Compound & Symmetry & Theory & Remark & Result \\
\hline
LiMnTiF6 & P321 & r2SCAN+U & - & Bader volume averaged over Li sites 2.9 Å^3; Bader volume averaged over Mn sites 10.1 Å^3; Bader volume averaged over Ti sites 8.1 Å^3; Bader volume averaged over F sites 13.8 Å^3 \\
Ti2RhAl & F-43m & r²SCAN & - & average Ti Bader charge 1.00 e; average Rh Bader charge -2.69 e; average Al Bader charge 0.70 e \\
lisiguangite (BiCuPtS$_3$) & - & r²SCAN & - & B$_0$ 72 GPa \\
AlW4S8 & F-43m & r²SCAN & - & net spin moment with SOC 0.21 μB per formula unit \\
La$_{12}$Ga$_9$Ge$_{11}$ & Amm2, orthorhombic & r²SCAN & - & computed bandgap 0.0 eV \\
Rb$_2$LaNpS$_4$ & P2/m, monoclinic & HSE & - & computed smallest direct gap 1.71 eV \\
Pd$_4$Cu$_3$ & R-3m, rhombohedral & r²SCAN & - & average volume per atom 14 Å^3/atom \\
Fe2Pt5 & C2/c & r²SCAN & metallic, and in good metals electrons carry most of the heat & B/G ratio 3.41; speed of sound (longitudinal) 4.27 km/s; transverse acoustic velocity 1.96 km/s; Debye sound velocity v$_D$ 2.21 km/s; θ$_{Debye}$ 269 K; minimum phonon thermal conductivity 0.76 W m⁻¹ K⁻¹ \\